Calculated properties

Calculations on InGa5B2P8 in R3m (-0.8% uniaxial strain along [0001]) with HSE06 hybrid DFT yield a calculated bandgap energy of 0.80 eV.
With HSE06 hybrid DFT, we obtain for NbIrCuAl$_5$ in P3m1 a calculated bandgap energy of 0.00 eV.
Calculations on MnAs$_2$O$_6$ in P$\bar{3}$1m (parallel magnetic moments) with GGA-PBEsol yield a calculated bandgap energy of 0.46 eV.
Calculations on Pd$_2$Ag$_2$Sn$_3$ in Amm2 with HSE06 hybrid DFT yield a calculated bandgap energy of 0.00 eV.